DFT results

| compound | space group | case | theory | remark | result |
|---|---|---|---|---|---|
| K2NaLiAg4I8 | P222, orthorhombic | - | DFT (PBEsol) | doubtful: the cell and its end members may not have kept one structure | mixing energy relative to KLiAg2I4 and KNaAg2I4 in the I222 structure 4.788 meV atom⁻¹ |
| HfPtSe3Te | Cm | sheet, 2 layers | HSE06+D3(BJ) | - | computed Eg (direct) 0.638 eV |
| intermetallic Pt3Cu2Al3 | P4mm, tetragonal | neutral hydrogen interstitial defect, 32-atom cell | DFT (r2SCAN) | - | density of electronic states g(E) within roughly 0.4 eV on either side of the Fermi level 0.333 states/eV per atom |
| intermetallic Mg5PtZn4 | P4/mmm, tetragonal | - | DFT (PBEsol) | - | density of electronic states g(E) within roughly 0.4 eV on either side of the Fermi level 0.299 states/eV per atom |